Q: What does r2SCAN+rVV10 give for tricarbonyl(trimethylenemethane)ruthenium adsorbed on a full inhibitor layer of CF3COOH (bound by CF3COOH → C2O2F3* + ½ H2; 6.1 per nm²) on clean (111) surface of copper (1.48 nm² supercell)?
A: The nearest-neighbor distance from the molecule's C to inhibitor F is 3.11 angstrom, the height of the precursor Ru atom above the topmost heavy atom of the undisturbed layer is 4.4 angstrom and the Q_Bader(adsorbate) is 0.05 e.